1. amorphous InGaZnO4, O atom (bonded to 3 Ga; 2.61 Å from the defect) at an O vacancy holding two H (charge +2; as one H on metal and a hydroxyl; the missing O was bonded to 1 In and 2 Ga; nearest metals Ga at 1.9 Å, Ga at 2.1 Å, In at 2.3 Å, Zn at 2.9 Å and Zn at 3.1 Å): HSE06 on r²SCAN geometries (remark: such values missed their lab check; a learned potential made the glass; includes a lasting rearrangement of the glass) quadrupole coupling C_Q of ¹⁷O 5.78 MHz